Calculated properties

Q: What does DFT (r2SCAN) give for Ga$_{2}$AlSb$_{3}$ (space group I$\bar{4}$m2, tetragonal)?
A: The mass per unit volume is 5.07 g/cm3, the E$_{hull}$ (compound itself excluded from the hull) is 3 meV atom⁻¹ and the cohesion energy is 3.06 eV/atom.

Task: estimate the DFT (r2SCAN) result for Bi$_{3}$Nb$_{12}$WO$_{36}$ (space group P1, triclinic).
Answer: mass per unit volume 6.19 g/cm3

Q: What does DFT (r2SCAN) give for HfMnGe (space group Pnma, orthorhombic)?
A: The mass per unit volume is 10.27 g/cm3, the E$_{hull}$ (compound itself excluded from the hull) is 9 meV atom⁻¹, the cohesion energy is 5.11 eV/atom and the density of states at the Fermi level is 0.26 per eV per atom.

Task: estimate the r2SCAN+U result for Na$_{5}$Mn$_{2}$(CO$_{3}$)$_{2}$(PO$_{4}$)$_{2}$ (space group P$\bar{1}$, triclinic).
Answer: mass per unit volume 2.93 g/cm3 and E$_{hull}$ (compound itself excluded from the hull) 0 meV atom⁻¹